First-principles data

| crystal | case | functional | remark | core-level Hf 4f7/2 binding-energy shift (relative to the substrate's own line) [eV] | initial-state part of the Hf 4f7/2 shift (relative to the substrate's own line) [eV] | final-state (screening) part of the Hf 4f7/2 shift (relative to the substrate's own line) [eV] |
|---|---|---|---|---|---|---|
| (001) facet of monoclinic-phase HfO<sub>2</sub>, fluorinated to 7.6 bridging F per nm² | surface Hf atom (bonded to 4 O and 2 F, and to O of the adsorbate; 0.9 Å below the adsorbate-free surface's top heavy atom) beside intact adsorbed hexafluoroacetylacetone (enol), coverage 0.95 per nm² | r²SCAN ΔSCF on r²SCAN+rVV10 geometries | its lab check passed, but had no case like this; one of several forms of this termination; the surface is metastable, as it has a lower form; at best metastable, as a reacted form is lower; less sure for a transition metal in a compound | -0.08 | -0.32 | 0.24 |